{"formula": "2H-gallium monophosphide", "case": "(10-10) surface plane, thickness t = 10.0 Å", "xc": "PBEsol+SOC", "ionisation energy [eV]": 5.28, "measured": "GaP (F-43m): ionisation energy = 6.01 eV"}
{"formula": "wurtzite indium monoarsenide", "case": "(10-10) surface plane, thickness t = 3.8 Å", "xc": "RPBE", "ionisation energy [eV]": 4.87, "measured": "InAs (F-43m): ionisation energy = 5.42 eV"}
{"formula": "4H-germanium", "sg": "P63/mmc", "case": "(0001) surface plane, slab thickness 6.7 Å, H-passivated", "xc": "LAK", "ionisation energy [eV]": 4.85}
{"formula": "tetragonal zirconium oxide", "case": "(100) surface plane, thickness t = 3.6 Å", "xc": "PBE0@PBE", "ionisation energy [eV]": 7.66}
{"formula": "β-trisilicon tetranitride", "case": "(0001) surface plane, thickness t = 5.8 Å", "xc": "DFT (LDA)", "ionisation energy [eV]": 6.41}
{"formula": "tetragonal Ti2CaSrO6", "sg": "I-42m", "case": "(100) surface plane, thickness t = 10.8 Å", "xc": "DFT-PBE", "ionisation energy [eV]": 6.38}
{"formula": "elemental silicon", "case": "(111) surface plane, slab thickness 15.8 Å, H-passivated", "xc": "DFT-PBEsol", "ionisation energy [eV]": 4.71}
{"formula": "2H-aluminum monophosphide", "case": "(10-10) surface plane, thickness t = 6.7 Å", "xc": "DFT-PBEsol", "ionisation energy [eV]": 5.77}
{"formula": "akimotoite (magnesium metasilicate)", "case": "(0001) surface plane, thickness t = 13.7 Å", "xc": "RPBE+D3", "ionisation energy [eV]": 4.74}
{"formula": "lanthanum yttriate", "case": "(010) thin film, thickness ≈ 8 Å, indices referred to the ordered cell, Lu substituted for the outermost La", "xc": "DFT-PBEsol", "ionisation energy [eV]": 4.61}
{"formula": "In2GaP2As", "sg": "Imm2", "case": "(010) surface, 12.2 Å film", "xc": "DFT-PBE", "ionisation energy [eV]": 4.95}
{"formula": "rhombohedral tungsten(IV) oxide", "sg": "R3m", "case": "ultrathin sheet, 2 ML", "xc": "PBE+D3(BJ)", "ionisation energy [eV]": 6.22}